First-principles data

Compound & Space group & Case & Theory & Remark & Result \\
\hline
A15 V$_{3}$Ir & Pm$\bar{3}$n & Pt substituting for Ir ($\mathrm{Pt_{Ir}}$), substituted fraction x = 1/8 & r2SCAN & - & a-axis length 4.760 Å; average bond length at the dopant site (12 nearest neighbors) 2.679 Å; ΔV/V (per-atom volumes) 0.229 % \\
TaNb$_{8}$(100) & I4/mmm & 14.7 Å thick & r2SCAN & - & surface energy per unit area 2.4 J/m^2 \\
WSnS4 & Cm & - & LDA & - & electronic DOS in a window of about ±0.2 eV centered on the Fermi energy 0.360 states/eV per atom \\
BaH$_{2}$O$_{7}$Br$_{2}$ & C2/c & I substituting for Br (IBr), substituted fraction x = 1/4 & HSE06 & - & a-axis length 13.12 Å; cell length b 8.134 Å; cell length c 9.025 Å; average bond length at the dopant site (3 nearest neighbors) 1.796 Å; ΔV/V (per-atom volumes) 1.242 % \\
BaCeN$_{2}$(11$\bar{2}$0) & P6$_{3}$/mmc & 9.1 Å thick & HISS & - & calculated bandgap energy 1.2 eV \\
Hf$_{2}$NbSnS$_{8}$ & P2/m & two-dimensional crystal, 2-layer stack & r2SCAN+D3(BJ) & - & average distance from each atom to its closest neighbor 2.508 Å; thickness t measured between outermost atomic centres 8.958 Å; mean interlayer spacing ⟨d⟩ 5.896 Å \\
Ti$_{4}$Al$_{5}$ & I4/mmm & - & PBEsol & - & calculated bandgap energy 0.0 eV \\
Pt$_{2}$Al$_{3}$ & P$\bar{3}$m1 & Na substituting for Al (NaAl) (6-fold site), substituted fraction x = 1/18 & HSE06 & - & electronic DOS in a window of about ±0.4 eV centered on the Fermi energy 0.175 states/eV per atom \\
La$_{3}$YNi$_{4}$O$_{10}$ & Pm & - & PBEsol & - & bulk modulus K 146 GPa \\
CaF2-type PtAl$_{2}$ & - & - & TM & - & electronic DOS in a window of about ±0.4 eV centered on the Fermi energy 0.392 states/eV per atom \\
Fe4As4Te3Se & P1 & - & mBEEF & doubtful: it includes the strain energy of another functional's geometry & enthalpy of mixing ΔH$_{mix}$ from the P21/c end members FeAsTe and FeAsSe 14.62 meV/atom \\
Sc5Si2Sb & Fmmm & Nb substituting for Sc (9-fold site), 1 in 20 & PBEsol & - & electronic DOS in a window of about ±0.4 eV centered on the Fermi energy 1.181 states/eV per atom \\